Computed values

| compound | space group | case | theory | result | experiment |
|---|---|---|---|---|---|
| Ti2HfCN2 | I4/mmm | - | DFT (PBE) | unit-cell edge length a 3.134 Å; c 13.03 Å; volumetric mass density 8.154 g/cm³; ⟨dNN⟩ 2.127 Å | - |
| As2S2Te | I41md | - | DFT (PBEsol) | unit-cell edge length a 7.941 Å; c 8.581 Å; average distance from the As site to its 4 nearest neighbors 2.565 Å | - |
| Sr2Sn2As3Cl3 | Cm | -0.75% biaxial strain in the (100) plane | rev-vdW-DF2 | unit-cell edge length a 15.72 Å; b lattice parameter 4.244 Å; c 8.930 Å; volumetric mass density 4.499 g/cm³; ⟨dNN⟩ 2.826 Å; minimum first-shell distance around Sr 2.831 Å | - |
| Al4NiRhRu2 | R-3m | -3% strain applied along the [0001] axis | DFT (PBE) | unit-cell edge length a 4.236 Å; c 19.97 Å; volumetric mass density 7.570 g/cm³; ⟨dNN⟩ 2.472 Å; minimum first-shell distance around Rh 2.497 Å; longest Rh bond length in the first coordination shell 2.590 Å | - |
| Zn2HgCdS4 | P3m1 | at 6 GPa | DFT (PBE) | unit-cell edge length a 3.882 Å; c 13.08 Å; volumetric mass density 5.564 g/cm³; ⟨dNN⟩ 2.367 Å; minimum first-shell distance around Zn 2.288 Å; longest Zn bond length in the first coordination shell 2.348 Å | - |
| ZnMg3O4 | P4/mmm | - | DFT (PBEsol) | unit-cell edge length a 2.991 Å; c 8.447 Å; volumetric mass density 4.445 g/cm³; ⟨dNN⟩ 2.102 Å; minimum distance from Zn to any other atom 2.115 Å | - |
| ZrSi3C2Ge2 | P3m1 | at 15 GPa | DFT (PBEsol) | unit-cell edge length a 2.996 Å; c 13.75 Å; volumetric mass density 5.355 g/cm³; ⟨dNN⟩ 2.071 Å; minimum first-shell distance around Zr 2.573 Å; longest Zr bond length in the first coordination shell 2.996 Å | - |
| MoTiWS6 | - | 2D sheet, in-plane uniaxial ε = -0.5%, ⊥ shortest lattice translation | DFT (PBE) | unit-cell edge length a 3.230 Å; b lattice parameter 16.78 Å; ⟨dNN⟩ 2.405 Å; thickness between the outermost atoms 3.199 Å; minimum first-shell distance around S 2.383 Å; longest S bond length in the first coordination shell 2.498 Å | - |
| siderite (FeCO3) | R-3c | -0.8% biaxial strain parallel to (0001) | DFT (PBEsol) | unit-cell edge length a 4.637 Å; c 15.04 Å; volumetric mass density 4.122 g/cm³; ⟨dNN⟩ 1.454 Å; minimum first-shell distance around Fe 2.101 Å; longest Fe bond length in the first coordination shell 2.101 Å | unstrained FeCO3 (siderite, R-3c): a = 4.688, c = 15.375 Å, density = 3.9 g/cm³ (specific gravity) |
| TiSnS3Se | P3m1 | - | PBE+D3(BJ) | unit-cell edge length a 3.555 Å; c 11.69 Å; volumetric mass density 4.438 g/cm³; ⟨dNN⟩ 2.516 Å | - |
| Mo2WTa | P2/m | +2% biaxial strain parallel to (001) | DFT (PBE) | unit-cell edge length a 2.842 Å; b lattice parameter 4.595 Å; c 5.232 Å; volumetric mass density 13.76 g/cm³; ⟨dNN⟩ 2.737 Å; minimum first-shell distance around W 2.738 Å | - |
| Ru2CuNi | Pmmm | -1.5% biaxial strain in the (001) plane | DFT (PBEsol) | unit-cell edge length a 2.526 Å; b lattice parameter 3.678 Å; c 5.220 Å; volumetric mass density 11.11 g/cm³; ⟨dNN⟩ 2.526 Å; minimum first-shell distance around Cu 2.526 Å | - |